a-SiO2 surface at a coverage of 4.1 OH/nm², band of the twist of CH2 bonded to C and N (the lower in wavenumber of 2 such; one mode per cell) at the reacting site after the step O-H* + SiMe3(NEt2) → O-SiMe2(NEt2)* + CH4, cell area 1.5 nm²
functional: r2SCAN+rVV10
remark: not checked against measurements; one small patch, and a learned potential made the glass; the product may have lower forms
infrared intensity (per cell, field normal to the surface): 1.4 km/mol